DFT results

With LDA, we obtain for V3NbC4 (Cmmm) (on the lattice of Ta3NbC4) a D(E) averaged from about 0.2 eV below to about 0.2 eV above EF of 0.646 states/eV per atom. With rSCAN, we obtain for D022 niobium trialuminide a D(E) averaged from about 0.2 eV below to about 0.2 eV above EF of 0.114 states/eV per atom. Calculations on rock salt lanthanum monotelluride (Fm-3m) (biaxial ε∥ = -0.75%, (110) plane) with r²SCAN+rVV10 yield a D(E) averaged from about 0.2 eV below to about 0.2 eV above EF of 0.672 states/eV per atom and a Fermi-surface average of vF of 6.665 10⁵ m/s. With PBE+D3, we obtain for MgCuPI (P4/mmm) (on the lattice of MgCuPBr) a D(E) averaged from about 0.2 eV below to about 0.2 eV above EF of 0.515 states/eV per atom and a Fermi-surface average of vF of 4.985 10⁵ m/s. Calculations on rock salt zirconium nitride with PBE yield a D(E) averaged from about 0.2 eV below to about 0.2 eV above EF of 0.326 states/eV per atom and a Fermi-surface average of vF of 10.35 10⁵ m/s. Calculations on zirconium carbosulfide MAX phase (P = 2.5 GPa) with PBEsol yield a D(E) averaged from about 0.2 eV below to about 0.2 eV above EF of 0.191 states/eV per atom. Calculations on the molybdenum antimonide MoSb2 (Pnnm) (biaxial ε∥ = -0.8%, (001) plane) with PBE yield a D(E) averaged from about 0.2 eV below to about 0.2 eV above EF of 0.760 states/eV per atom. Calculations on the Au-Ga-Pb compound Au4GaPb (R3) with WC yield a D(E) averaged from about 0.2 eV below to about 0.2 eV above EF of 0.360 states/eV per atom. Calculations on HfZrTi2NbN5 (Imm2) with PBEsol yield a D(E) averaged from about 0.2 eV below to about 0.2 eV above EF of 0.402 states/eV per atom. With PBEsol, we obtain for the Ni-Al compound Ni3Al4 (R-3m) (sheared by +6.75% between the [0001] and [1-100] axes) a D(E) averaged from about 0.2 eV below to about 0.2 eV above EF of 0.561 states/eV per atom, an energy relative to the unstrained structure of 11.93 meV/atom and a tangential stress of 4.487 GPa. With PBEsol, we obtain for the lithium silver germanide LiAg2Ge (Fm-3m) (lattice fixed to that of LiPd2Ge) a D(E) averaged from about 0.2 eV below to about 0.2 eV above EF of 0.214 states/eV per atom, a Fermi-surface average of vF of 11.86 10⁵ m/s, a Voigt–Reuss–Hill shear modulus of 47.50 GPa, a Hill Young's modulus EH of 130.3 GPa, a second-order elastic constant C11 of 191.9 GPa and a second-order elastic constant C12 of 158.3 GPa. Calculations on the Ni-Ag-Cu-Sn compound Ni3AgCu2Sn2 (Pmm2) with revPBE yield a D(E) averaged from about 0.2 eV below to about 0.2 eV above EF of 0.626 states/eV per atom.